## Gd(SH)S (space group P21/m, No. 11)
HSE results
calculated band gap: 3.03 eV

## HgCd3Se4 (space group P-43m, No. 215), (211) surface
r2SCAN+rVV10 results
surface energy: 0.50 J/m2

## Be2PbSnP4 (space group I-4, No. 82)
DD-r2SCANH with spin-orbit coupling results
excess of the least direct gap over the band gap by DD-r2SCANH: 0.34 eV

## HfTi4N4 (space group C2/m, No. 12), (31-2) surface
r²SCAN results
surface energy: 1.62 J/m2

## Ti2NbBi (space group P4/mmm)
r²SCAN results
density: 8.72 g/cm³
energy above competing phases: 19 meV/atom
cohesive energy: 4.69 eV/atom
states at Fermi level: 0.74 per eV per atom

## SnTe2 (space group P-3m1, No. 164)
vdW-DF3-opt2 results
volume: 31.1 Å³/atom

## Th3IrTe2 (space group C2/m, No. 12), (10-1) surface
r²SCAN results
remark: on (10−1), O next to Th, H to Ir and Th
barrier to splitting adsorbed H2O in r2SCAN: 0.09 eV
energy of H2O's fragments side by side in r2SCAN: -2.82 eV
transition-state energy for splitting H2O in r2SCAN: -0.941 eV

## ZnIn2SnSb4 (space group Pc, No. 7)
r2SCAN+rVV10 results
volume: 32.9 Å³/atom